DFT results

| formula | symmetry | system | theory | remark | result |
|---|---|---|---|---|---|
| ZrGe (zirconium monogermanide) | Pnma | (0 0 1) surface plane, thickness t = 8.1 Å | HSEsol | doubtful: it includes the strain energy of another functional's geometry | specific surface energy 1.62 J m⁻² |
| MoVSe$_{3}$Te | P3m1 | - | rev-vdW-DF2 | - | density of states N(E) averaged over approximately E$_{F}$ ± 0.4 eV 0.386 states/eV per atom; electron spin polarization in an energy window around E$_{F}$ -24.20 %; highest spin moment of any atom 0.844 μ_B |
| Ti$_{4}$MoAl$_{3}$ | Cm | - | HSE06 hybrid DFT | - | density of states N(E) averaged over approximately E$_{F}$ ± 0.4 eV 0.544 states/eV per atom |
| SrCrNiP$_{2}$ | I-4m2 | (1 0 0) surface plane, thickness t = 7.6 Å | DFT (PBEsol) | doubtful | specific surface energy 1.58 J m⁻² |
| RuNi$_{3}$Si$_{4}$ | R3 | neutral vacant Si site (next to 5 Ni, 2 Ru and 6 Si), 32-atom cell, chemical potentials of the pure elements | vdW-DF2 | doubtful: it includes the strain energy of another functional's geometry | formation energy -1.31 eV |
| Pb$_{6}$SnS$_{7}$ | Immm | neutral vacant Pb site (site 3 of 3), 28-atom cell, chemical potentials of the pure elements | r2SCAN meta-GGA | - | formation energy 1.72 eV |
| Mg4La2PdPt | Amm2 | - | r2SCAN meta-GGA | - | incompressibility 60 GPa |
| HgIn2PbI4 | C2/m | - | r2SCAN meta-GGA | - | conduction-band effective mass 0.33 m₀ |
| MgTi5 | P-6m2 | (11-20) surface, 7.3 Å film | r2SCAN meta-GGA | - | work function Φ 3.39 eV |
| NbVW$_{2}$Ti$_{4}$C$_{8}$ | C2/m | - | DFT (PBEsol) | - | atomic volume 10.0 Å^3/atom |
| Sc$_{8}$C$_{2}$N$_{3}$ | C2/m | - | r2SCAN meta-GGA | - | atomic volume 15.1 Å^3/atom |
| LaYCu2O2Te2 | P4mm | neutral O vacancy, 32-atom cell, from the pure elements | vdW-DF-cx | doubtful: it includes the strain energy of another functional's geometry | formation energy 6.53 eV |
| CoPt$_{2}$Ni$_{3}$ | Cm | (0 1 0) surface plane, thickness t = 6.6 Å | r2SCAN meta-GGA | doubtful | electron spin polarization in an energy window around E$_{F}$ -60.20 % |
| Ag3Cu2NiSn2 | P-4m2 | - | DFT (PBEsol) | - | density of states N(E) averaged over approximately E$_{F}$ ± 0.4 eV 0.333 states/eV per atom |
| CaAuZn$_{2}$Ge | I4mm | neutral vacant Zn site, 25-atom cell, chemical potentials of the pure elements | DFT (PBEsol) | - | formation energy 1.29 eV |
| FePd$_{2}$Cu | I4/mmm | (1 0 0) surface plane, thickness t = 5.8 Å | HSE06 hybrid DFT | - | work function Φ 4.49 eV |
| Ti2NbRu6Al3 | P-3m1 | (10-10) surface, 3.7 Å film | rev-vdW-DF2 | doubtful: it includes the strain energy of another functional's geometry | specific surface energy 2.86 J m⁻² |
| Sn$_{2}$ZrF$_{8}$ | C2/m | nanosheet, 1L nanosheet | HISS | - | electron affinity (EA) 1.41 eV |
| Pd$_{12}$Ag$_{3}$Cu | P4/mmm | neutral vacant Pd site (site 3 of 5), supercell of 32 atoms | DFT (PBEsol) | - | density of states N(E) averaged over approximately E$_{F}$ ± 0.4 eV 1.016 states/eV per atom |
| SrYAuSe$_{3}$ | P2$_{1}$/m | (0 1 0) surface plane, thickness t = 4.1 Å | HSE06 hybrid DFT | - | average nearest-neighbor distance 2.694 Å; distance between the top and bottom atomic planes of the slab 3.603 Å; smallest interatomic separation 2.538 Å |
| TaMoTe4 | - | Sb substituting for Te (site 2 of 4) in a sheet, 1 in 24 | r2SCAN meta-GGA | - | energy of substitution 1.05 eV |
| TiSi$_{3}$O$_{8}$ | C2 | neutral vacant Si site (site 1 of 2), 24-atom cell, chemical potentials of the pure elements | optB88-vdW | doubtful: it includes the strain energy of another functional's geometry | formation energy 15.04 eV |
| Ir$_{2}$Sn$_{3}$ | C2/c | (1 1 0) surface plane, thickness t = 10.3 Å | HSE06 hybrid DFT | - | density of states N(E) averaged over approximately E$_{F}$ ± 0.2 eV 0.365 states/eV per atom |
| Rb$_{2}$PdH$_{2}$ | I4/mmm | - | r2SCAN meta-GGA | - | C44 4.63 GPa; Poisson's ratio (Hill) 0.287; polycrystalline longitudinal sound velocity 2.664 km/s; transverse sound velocity v$_{t}$ of the polycrystalline aggregate 1.457 km/s; elastic Debye temperature θ$_{D}$ 168.4 K |